DFT results

Compound & Space group & System & Method & Remark & Result \\
\hline
SnH(NH2) → Sn(NH2) + H (gas phase) & - & - & r2SCAN-D4//ωB97X-D3(BJ) & not checked against measurements & bond dissociation energy at 0 K 2.64 eV \\
MoO2F2(a) → MoOF2(a) + O(a) on the Mo(110) surface with a preadsorbed hydrogen density of 10.7 atoms/nm² & - & slab area 1.12 × 10⁻¹⁴ cm² per cell & RPBE//rev-vdW-DF2 & the clean surface was searched harder than the layer; only an estimate, as no saddle converged & coverage-induced shift of the transition-state energy from its clean-surface value, both relative to the gas phase 0.67 eV \\
In-Ga-Zn oxide (amorphous, 2:1:1 metal atomic ratio) & - & Zn atom (bonded to 4 O; 2.56 Å from the defect) at interstitial H (charge -1; as a hydroxyl; nearest metals Zn at 2.5 Å, Zn at 2.6 Å, In at 2.6 Å, In at 2.8 Å and Ga at 2.8 Å) & HSE06 on r2SCAN geometries & such values missed their lab check; a learned potential made the glass; metals trap two of the electrons, and in HSE06 such forms are almost never as stable as charge +1; includes a lasting rearrangement of the glass; the sign means little, as η is near 1 & C_Q (e²qQ/h) of ⁶⁷Zn -10.0 MHz \\
the reaction CH3C(CH)CH2* → CH3C(CH)CH* + H* on Si-terminated Mo3Si(110) & - & - & optB88-vdW//rev-vdW-DF2 & the same calculation in rev-vdW-DF2 missed its lab check & forward activation barrier from the adsorbed reactant 0.58 eV \\
low-density a-InGaZnO4 (ρ = 4.75 g/cm³) & - & In atom (bonded to 5 O at 2.03 to 2.26 Å), defect-free, melt-quenched sample 8 & HSE06 on r2SCAN geometries & such values missed their lab check, which had only other elements; a learned potential made the glass & indium-115 quadrupolar coupling C_Q 240 MHz \\
[Ga(C5H7O2)(H2O)4]2+ = [Ga(C5H7O2)(OH)(H2O)3]+ + H+ (aqueous) & - & ligand, in any protonation state: acetylacetonate & PBE0-D3(BJ)/SMD//B3LYP-D4 with 12 explicit outer waters & the same calculation in ωB97M-V/SMD missed its lab check; the method's mean absolute error on like measurements is 2.2 log units & ionisation constant pKa at 25 °C 4.0 \\
GeSi3 & P-4m2 & N on Ge's site, an ordered alloy & r2SCAN with HSE06 band edges & a charge may not be stable; this method missed its lab check & lowest stable defect charge state -1 e \\
the gas-phase protolysis MoF6 + HI → MoF5I + HF & - & - & PW6B95-D3(BJ)//ωB97X-D3(BJ) & the same calculation in ωB97M-V missed its lab check on transition metals' reaction enthalpies & 298 K reaction enthalpy 27.9 kJ/mol \\